Simulation summary

Within PBEsol+DMFT at 600 K, paramagnetic, cubic BaFeO3 (Pm-3m) (double counting: following, kelvin: 600) is found to have a DMFT gap in the paramagnetic phase of 0.0 eV, a largest screened local moment along one axis from paramagnetic DMFT of 3.8 Bohr magnetons and a largest instantaneous local magnetic moment along one axis from DMFT of 3.98 Bohr magnetons.